First-principles data

At the DFT-r2SCAN level, Al3O2Sc9 in No. 164 shows an incompressibility of 91 GPa. According to DFT-r2SCAN, BaF4Pb in No. 123 has an incompressibility of 69 GPa. At the DFT-r2SCAN level, As3NSn2Zn2 in No. 5 shows an incompressibility of 75 GPa. At the DFT-r2SCAN level, silver tetracyanoborate in No. 215 shows an incompressibility of 37 GPa. According to DFT-r2SCAN, Al2CTa3 in No. 213 has an incompressibility of 219 GPa. According to DFT-r2SCAN, half-Heusler ScPtSb in F-43m has an incompressibility of 124 GPa. At the DFT-r2SCAN level, Ga4La3Mg7 in No. 12 shows an incompressibility of 51 GPa. At the DFT-r2SCAN level, CHf2N in No. 123 shows an incompressibility of 266 GPa. At the DFT-r2SCAN level, CuSc2Se4 in No. 227 shows an incompressibility of 69 GPa. At the DFT-r2SCAN level, ordered Hf0.5Ti0.5C in No. 166 shows an incompressibility of 250 GPa. According to DFT-r2SCAN, InSbTi6 in No. 38 has an incompressibility of 114 GPa. According to DFT-r2SCAN, Mg2Sn2Sb3N in C2 has an incompressibility of 50 GPa. At the DFT-r2SCAN level, In2MgY in No. 121 shows an incompressibility of 55 GPa. At the DFT-r2SCAN level, Al3Mn in No. 139 shows an incompressibility of 80 GPa. According to DFT-r2SCAN, cadmium gallate in No. 62 has an incompressibility of 202 GPa. At the DFT-r2SCAN level, C4Nb3Ti in No. 221 shows an incompressibility of 302 GPa. According to DFT-r2SCAN, tetragonal barium peroxide in No. 139 has an incompressibility of 77 GPa. When it is measured, the bulk modulus is 105 GPa. At the DFT-r2SCAN level, CdMg2O3 in No. 164 shows an incompressibility of 158 GPa. At the DFT-r2SCAN level, TaTe6Zr2 in No. 12 shows an incompressibility of 21 GPa. At the DFT-r2SCAN level, LaInO in P4/nmm shows an incompressibility of 62 GPa. According to DFT-r2SCAN, Tm2FeAl3 in P63/mmc has an incompressibility of 88 GPa. According to DFT-r2SCAN, CaF4Sn in No. 123 has an incompressibility of 83 GPa. According to DFT-r2SCAN, MgTaN2 in P63/mmc has an incompressibility of 241 GPa. At the DFT-r2SCAN level, rock-salt TiN in Fm-3m shows an incompressibility of 298 GPa. Experimentally, it has a bulk modulus of 325 GPa (cubic).